PBEsol+D3 gives a (010)-oriented BaN3Cl surface (space group #11) (6.7 Å thin film) (remark: doubtful: it includes the strain energy of another functional's geometry) a surface energy of 0.50 J/m². HSE06 gives the neutral oxygen vacancy (V_O) (site 1 of 3) in Hf2CaSrO6 (space group #44) (30-atom supercell, elemental reference states) (remark: doubtful: it includes the strain energy of another functional's geometry) a defect formation energy of 6.72 eV. rev-vdW-DF2 predicts that a sheet of Pt2SSe2Te (space group P21) (1 layer) (remark: doubtful) has a mean electron mass of 0.64 electron masses. PBEsol gives a (101)-oriented MnSrSb2 surface (space group #129) (4.1 Å thin film) (remark: not the ground state) a work function of 3.99 eV. PBEsol+DMFT predicts that Co2PtNi8 (space group C2/m) has a largest lasting moment of a d shell in the paramagnet of 1.280 μB, a largest instantaneous moment of a d shell of 1.764 μB and a mass enhancement of the quasiparticles of 2.588. MACE-MPA-0 (machine-learned potential) predicts that In2Pd (space group #225) has a volume of 22.6 Å³ per atom. PBEsol predicts that the neutral scandium vacancy (Vac_Sc) in VScF6 (space group #225) (32-atom supercell, elemental reference states) has a defect formation energy of 7.65 eV. optB88-vdW predicts that Ir6Zr2HfSc3 (space group #65) (remark: doubtful: it includes the strain energy of another functional's geometry) has an energy of mixing from ScHfIr2 and ScZrIr2 in the P4/mmm structure of 1.523 meV/atom. HSE06 predicts that a (10-10)-oriented HgMnRb2Cl6 surface (space group #148) (8.4 Å thin film) (remark: not the ground state) has a computed band gap of 3.33 eV. PBEsol gives the (010) surface of Ta2W2C3Si (space group C2/m) (7.7 Å film) a work function of 4.46 eV. v2-sregTM gives a (001)-oriented CdZr surface (space group #129) (8.9 Å thin film) a work function of 4.11 eV. rVV10 gives a sheet of SbSeCl (space group R-3m) (3 layers) a cleavage energy of 0.32 J/m². SOGGA gives SnGa4Zn3Ba2 (space group #115) a density of states within about 0.4 eV of the Fermi level of 0.368 states/eV per atom. rev-vdW-DF2 gives MoW2ZrSe5S3 (space group #6) a reflectance at 589 nm of 38.87 %, a refractive index at 589 nm of 4.165, a refractive index at 193 nm of 1.770 and an extinction coefficient at 193 nm of 2.192. MACE-MPA-0 (machine-learned potential) gives copper incorporated on the iridium sublattice (Cu_Ir) in L12 Ir3Ti (site fraction 1/24) a substitution energy of 0.81 eV. r2SCAN+D4 predicts that a (010)-oriented InAgMg2S4 surface (space group #8) (6.1 Å thin film) has a surface energy of 0.66 J/m².